Q: What does r²SCAN+rVV10 give for (Be, Hf)-codoped AlN in the rocksalt structure (8.33% and 8.33% of cation sites, respectively) (fully relaxed Al₄₀Be₄Hf₄N₄₈ supercell, one special quasi-random structure)?
A: The effective coordination number of N is 5.6 and the mean bond length of N is 2.018 Å.

Q: What does r²SCAN give for an extra Mo atom in amorphous GeS2 (charge +1, mean over cells' lowest sites) (remark: a learned potential made the glass; the guest binds to a flaw of the glass in some cells)?
A: The Bader charge of Mo is 1.40 e and the net spin moment is 3 μB.

Q: What does HSE06 on r²SCAN+rVV10 geometries give for tetragonal P42/nmc HfO₂ with Sc and Mo substituting 12.5% and 6.25% of the cations, respectively (fully relaxed Hf₂₆Sc₄Mo₂O₆₄ supercell, one special quasi-random structure) (remark: not checked against measurements; the tetragonal cell is distorted, and is tetragonal only on average)?
A: The highest filled level relative to the polar Pca21 phase's (aligned at the anions) is -0.12 eV and the lowest empty level relative to the polar Pca21 phase's (aligned at the anions) is 0.54 eV.

Task: estimate the GGA-PBEsol result for perovskite CaTiO₃ with 6 Ca replaced by Nd and 6 Ti by Al in a supercell of 8 formula units (one quasi-random supercell, relaxed to zero stress, SG Pm) (remark: not checked against measurements).
Answer: lowest zone-center optical phonon (40-atom cell, no LO-TO splitting) 68 cm-1 and highest zone-center optical phonon (40-atom cell, no LO-TO splitting) 793 cm-1

Q: What does ωB97X-D3(BJ) give for the transition state of the gas-phase protolysis Ir(cod)Cp + HI → Ir(cod)I + CpH (singlet path; cod: 1,5-cyclooctadiene)?
A: The Ir-C distance (breaking bond) is 2.22 Å, the Ir-C Mayer bond order (breaking bond) is 1.98, the H-I distance (breaking bond) is 2.44 Å, the H-I Mayer bond order (breaking bond) is 0.24, the Ir-I distance (forming bond) is 3.98 Å and the Ir-I Mayer bond order (forming bond) is 0.13.

Task: estimate the B3LYP-D4/C-PCM result for the intermediate in the aqueous oxidation of the Si-H bond of SiH2(NH2)-H (a cluster model of hydrogen-rich nitride or polysilazane) by H2O2 (3 further explicit waters, etchant at 1 mol/L, multistep oxidation; at this point: adduct).
Answer: Si-H distance (bond to the leaving group) 1.483 Å, Si-O distance (new bond) 1.795 Å and angle between the new bond and the bond to the leaving group 96 degrees

Task: estimate the G₀W₀@r²SCAN + r²SCAN relaxation energies result for the point defect W_Al in luzonite AlGa₃As₄ (alloy with ordered site occupancies) (remark: spin-orbit coupling matters here, and is left out; less sure for a partly filled d or f shell; not converged with the cell's size; not checked against measurements).
Answer: transition level above valence band (0/-1) 1.50 eV

Task: estimate the ωB97M-V/SMD//B3LYP-D4 result for the breaking of the Hf-O bond in a cluster model of HfO₂, Hf(OH)₃-OHf(OH)₃, on reaction with H₃PO₄ in the aqueous phase (pathway with the entering group first bound to the metal, at 1 M etchant with 6 more explicit waters) (remark: this method missed its lab check; a lower path may exist; rough, as its top isn't a saddle; the metal has fewer neighbors than in many solids, so may react far more easily than its film; the metal may hold too few waters; ωB97M-V's barriers on metals are below measured ones; forms with a further bridge, which can be much lower, were left out).
Answer: gas-phase electronic part of the Gibbs energy barrier at 25 °C 13.3 kJ/mol, continuum solvation part of the Gibbs energy barrier at 25 °C 39.6 kJ/mol, zero-point part of the Gibbs energy barrier at 25 °C -1.9 kJ/mol, thermal enthalpy part of the Gibbs energy barrier at 25 °C -1.2 kJ/mol and entropic (-TΔS) part of the Gibbs energy barrier at 25 °C 2.3 kJ/mol

Q: What does HSE give for Cr on Si's site in Si2N2O [Cmc21] (charge -1, spin 3/2, about C1 symmetry, nucleus: Si with 1 O at 1.63 Å and 3 N at 1.68 to 1.74 Å, 3.17 Å from the atom with the most spin)?
A: The net spin on the atom (in its Voronoi cell) is 0.009 electrons, the net s spin on the atom (in its PAW sphere) is 0.003 electrons, the net p spin on the atom (in its PAW sphere) is 0.005 electrons and the net d spin on the atom (in its PAW sphere) is 0.002 electrons.

Q: What does DD-r²SCAN give for the Si_In–V_P complex in zinc-blende InP [F4̄3m] (most stable geometry for each charge state)?
A: The relaxation volume (charge +1, Fermi level at the valence band top) is -22.0 Å³, the relaxation volume (charge +1, Fermi level at the conduction band bottom) is -8.0 Å³, the slope of the formation energy with tensile biaxial strain in the (001) plane (charge +1, Fermi level at the valence band top, minimum over orientations) is 67 meV/%, the slope of the formation energy with tensile biaxial strain in the (001) plane (charge +1, Fermi level at the valence band top, maximum over orientations) is 132 meV/%, the slope of the formation energy with tensile strain under uniaxial stress along [110] (charge +1, Fermi level at the valence band top, minimum over orientations) is -2 meV/% and the slope of the formation energy with tensile strain under uniaxial stress along [110] (charge +1, Fermi level at the valence band top, maximum over orientations) is 133 meV/%.

Task: estimate the r²SCAN with HSE06 band edges result for the point defect Se_O in distorted-rutile NbO₂ [I4₁/a] (16f Wyckoff site, 3 Nb neighbours, mean distance 2.04 Å) (remark: a lower state may be missing; a further charge may be stable).
Answer: only stable charge 0.00 e

Q: What does r²SCAN give for Ru [Fm-3m] (in compression along [111], other stresses relaxed) (remark: past the first instability in r2SCAN)?
A: The strain energy (at 16% compressive strain) is 830.5 meV/atom.

Task: estimate the HSE result for an N vacancy near the interface of Si2N2O on Si(001) (0.4 Å into the amorphous Si2N2O from interface 1, at a site bonded to 3 Si) (remark: one site in one model).
Answer: net spin moment (charge state +1) 0.00 μB and shortest distance across the vacancy, Si-Si (charge state +1) 2.49 Å

Q: What does rev-vdW-DF2 give for the reaction CH3CH2CH2* → CH3CH2CH* + H* on Al-terminated D023-ZrAl3(110)?
A: The C-H distance in the transition state (breaking bond) is 1.65 Å, the magnitude of the transition state's imaginary frequency (rigid slab) is 1229 cm-1, the net Bader charge on the adsorbate in the transition state is -1.43 e and the zero-point correction to the forward barrier is -0.16 eV.

Q: What does DD-PBE0 on HSE06 geometries give for the O_N–Si_Al complex in 2H-AlN (charge -1, spin 1/2, about Cs symmetry, nucleus: N with 3 Al at 1.88 to 1.91 Å and 1 Si at 1.96 Å, 1.96 Å from the atom with the most spin, mean of 2 alike)?
A: The isotropic ¹⁴N hyperfine coupling a is 35.1 MHz, the axial ¹⁴N hyperfine coupling b (A∥ = a + 2b) is 1.98 MHz, the quadrupole coupling eQVzz/h of ¹⁴N is 1.04 MHz and the net spin on the atom (in its Voronoi cell) is 0.053 electrons.

Task: estimate the rev-vdW-DF2//r²SCAN+rVV10 result for the ligand transfer F* + GaCl3 → Cl* + GaFCl2, which hands Cl to a top Al atom (originally bonded to 3 O and 3 F) on fluorinated α-Al2O3(0001), with 15.3 F per nm² (1.37 nm² cell) (remark: r2SCAN+rVV10 missed its lab check on barriers; a surface atom is also pulled from its site; the product has a lower form).
Answer: overall barrier (largest rise from any state to a later one, desorption included) 3.16 eV

Task: estimate the ωB97M-V//ωB97X-D3(BJ) result for the gas-phase dissociative electron attachment e⁻ + ScEt3 → ScEt2⁻ + C2H5 (remark: not checked against measurements).
Answer: thermochemical threshold energy at 0 K 2.16 eV

Q: What does HSE06 ΔSCF on r²SCAN geometries give for an In atom (with a share of the trapped electrons; neighbours O at 2.10, 2.13, 2.26 and 2.47 Å; nearest metal In at 2.75 Å; 2.95 Å from the defect) at interstitial H (charge -1; as a hydroxyl; nearest metals Zn at 2.3 Å, Zn at 2.4 Å, In at 3.0 Å, Ga at 3.0 Å and In at 3.0 Å) in amorphous InGaZnO₄ generated with a cooling rate of 270 K/ps (remark: not checked against measurements; a learned potential made the glass; metals trap two of the electrons, and in HSE06 such forms are almost never as stable as charge +1; without the cell's charged background, about 0.2 eV higher per unit of positive charge)?
A: The core-level In 3d binding-energy shift (relative to its element's mean in the defect-free film) is -0.41 eV.

Task: estimate the DD-r²SCAN + one-dimensional multiphonon theory with HSE06 coupling result for P on Se's site in zinc-blende ZnSe [F-43m] (net spin 0 μB at charge +1 and 1 μB at charge 0) (remark: one vibration describes it poorly; from an extrapolated curve; such values missed their lab check badly, and real capture can be far faster).
Answer: direct multiphonon capture cross-section at 300 K (hole capture at charge 0) 2.9e-18 cm²

Q: What does r²SCAN on HSE06 geometries give for In on Ga's site next to interstitial F in wurtzite GaN [P63mc] (charge 0, spin 1/2, about C1 symmetry, nucleus: N with 3 Ga at 1.90 to 1.99 Å and 1 F at 2.19 Å, with the most spin) (remark: this charge is never the stable one; in a test radical the isotropic part was over 25% off the all-electron value)?
A: The isotropic ¹⁴N hyperfine coupling a is 60.0 MHz and the axial ¹⁴N hyperfine coupling b (A∥ = a + 2b) is 39.8 MHz.

Task: estimate the r²SCAN result for AlAs (space group F-43m) doped with 3.4×10²⁰ cm⁻³ Se occupying 1.56% of the As sublattice (neutral dopants arranged periodically, fixed undoped r2SCAN cell, without spin-orbit interaction) (remark: not checked against measurements).
Answer: Fermi level above the conduction band edge (undoped host with as many electrons in jellium) 0.219 eV

Q: What does dielectric-dependent r²SCAN hybrid on r²SCAN geometries give for Cl on an interstitial site at the Shockley partial with a 90° angle between Burgers vector and dislocation line in Si [Fd3̄m] (Burgers vector 1/6⟨112⟩, line along ⟨110⟩, glide plane (111), core structure: glide set, with the single-period reconstruction, one defect per 15.4 Å of line) (remark: the same calculation in r2SCAN missed its lab check; the clean core has a lower form, which was corrected for)?
A: The binding energy to the dislocation (positive if they attract, charge +1) is 1.59 eV.

Task: estimate the transition-state theory on rev-vdW-DF2//r²SCAN+rVV10 result for the reaction N-H* + WF6 → N-WF5* + HF (first ligand exchange) on (101̄0) face of β-Si₃N₄ bearing 4.5 NH₂ and 4.5 NH per 100 Å² (simulation cell of area 1.32 nm²) (remark: r2SCAN+rVV10 missed its lab check on barriers; other bonds change too).
Answer: log10 of the rate constant of crossing the barrier in s⁻¹ (from the adsorbed state, 400 °C) 7.9

Q: What does PBE0-D3(BJ)/SMD//B3LYP-D4 give for the aqueous-phase reaction of H₃PO₄, aided by H₃O⁺, with the silicon nitride model compound Si(OH)₂F-NHSiH₃ to break the Si–N bond (associative reaction path, 1 M etchant as a preformed complex, 3 added explicit waters) (remark: this method missed its lab check)?
A: The Gibbs energy of the reactant complex relative to the separated reactants (25 °C) is 17.0 kJ/mol, the Gibbs energy of the first transition state relative to the separated reactants (Si-O forms, 25 °C) is 28.2 kJ/mol, the Gibbs energy of the intermediate relative to the separated reactants (adduct, 25 °C) is 4.7 kJ/mol, the Gibbs energy of the second transition state relative to the separated reactants (Si-N breaks and 2 H transfers, 25 °C) is 22.3 kJ/mol and the Gibbs energy of the product complex relative to the separated reactants (25 °C) is -42.3 kJ/mol.

Task: estimate the HSE06 ΔSCF result for a Si atom (bonded to 1 H at 1.48 Å, 2 Si at 2.35 Å and 1 Ge at 2.39 Å; bonded to the added H; 1.6 Å into the Si0.75Ge0.25 from the Si0.75Ge0.25/SiO2 interface at the channel's upper face) at a Si vacancy with added 2 H (charge -1; spin moment 1 μB; 2.5 Å into the Si0.75Ge0.25 from the Si0.75Ge0.25/SiO2 interface at the channel's upper face) in a stack of HfO₂/SiO₂ on strained Si₀.₇₅Ge₀.₂₅(001) lattice-matched in plane to Si (remark: atoms' shifts narrowly missed their lab check; one small model of the interface; the alloy is an ordered stand-in; the mean of any spin-split line; the frozen core made Si's shifts 12% too large in test molecules).
Answer: core-level Si 2p binding-energy shift (relative to the same atom without the defect) -0.40 eV

Task: estimate the HSE result for oxygen vacancy near the SiO₂/Ge(001) interface (0.5 Å into the amorphous SiO2 from interface 1, total charge 0, reaction: Si-Ge + H2 → Si-H + H-Ge) (remark: one path at one site in one model; an end point may not be fully relaxed; may include a change elsewhere in the stack; the path dips below its start; the reactants have a lower arrangement; not checked against measurements).
Answer: energy of the initial state relative to the neutral site alone and H2 in the gas 0.95 eV

Q: What does r²SCAN+rVV10 give for single Sr atom on free-standing ML 1H-MoSe₂ with one empty Se column (at the highest point of the minimum-energy path through the sheet)?
A: The distance from the sheet's mid-plane is 0.71 Å, the Bader charge of Sr is 1.38 e, the Hirshfeld moment of Sr is 0.27 μB, the net spin moment is 2 μB, the shortest Sr-Se distance is 3.08 Å and the shortest Sr-Mo distance is 3.08 Å.

Q: What does RPBE//rev-vdW-DF2 give for the reaction Si3H8* + F* → SiH3SiH2SiH2* + HF* on Si-terminated IrSi(011) (axes b < a < c) precovered with 5.1 F per nm² (A = 1.57 nm²) (remark: not checked against measurements; an adsorbed state may be short-lived; it may split as it lands; the surface itself rearranges; the layer rearranges into a higher form than its reference, and a lower one may exist)?
A: The reaction energy (each species adsorbed separately) is -1.10 eV.

Task: estimate the HSE result for the point defect Re_B in cubic BN (remark: this charge state isn't settled).
Answer: distance from the Re atom to its nearest neighbour, N (charge -1) 1.83 Å and displacement of the Re atom from the lattice site (charge -1) 0.20 Å

Q: What does rev-vdW-DF2 give for the band of the bend of OH bonded to two Hf (the lower in wavenumber of 2 such; 3 modes per cell) at the reacting site before the step O-H* + TaCl5 → O-TaCl4* + HCl on HfO₂(1̄11) (monoclinic, hydroxylated, terminal OH 2.3/nm², bridging OH 2.3/nm²) (simulation cell of 1.3 nm²) (remark: such values missed their lab check in r2SCAN+rVV10)?
A: The harmonic wavenumber (intensity-weighted mean) is 936 cm-1.

Q: What does optB88-vdW//rev-vdW-DF2 give for Nb(CH₃)₃Cl₂(ads) → Nb(CH₃)₂Cl₂(ads) + CH₃(ads) on the Si-terminated (101̄2) surface of NbSi₂ at a CH₃ precoverage of 6.5 nm⁻² (A = 1.53 nm²) (remark: the same calculation in rev-vdW-DF2 missed its lab check on clean surfaces' barriers; the barrier may be far too high, as the path may not begin at the reactant's lowest pose; the saddle has no imaginary mode on a rigid slab; the surface itself rearranges; the layer rearranges into a higher form than its reference, and a lower one may exist; may include a further rebuilding of the surface; it binds differently on the clean surface)?
A: The energy of the transition state less that on the clean surface, both relative to the gas is 2.44 eV.

Task: estimate the r²SCAN ΔSCF on r²SCAN+rVV10 geometries result for a surface O atom (bonded to Si, and to Sn of the adsorbate; accepting an H bond from O; 0.4 Å below the adsorbate-free surface's top heavy atom) beside the adsorbed product of the step O-H* + Sn(NMe2)4 → O-Sn(NMe2)3* + HNMe2 on amorphous SiO2 with 4.1 OH per nm² (coverage 0.69 per nm²) (remark: its lab check passed, but had no case like this; one small patch, and a learned potential made the glass; the surface is metastable, as it has a lower form; the product may have lower forms).
Answer: core-level O 1s binding energy (from the vacuum level of the adsorbate-free surface, calibrated to one measured line) 537.33 eV, core-level O 1s binding-energy shift (relative to the substrate's own line) -0.87 eV, initial-state part of the O 1s shift (relative to the substrate's own line) -0.18 eV and final-state (screening) part of the O 1s shift (relative to the substrate's own line) -0.69 eV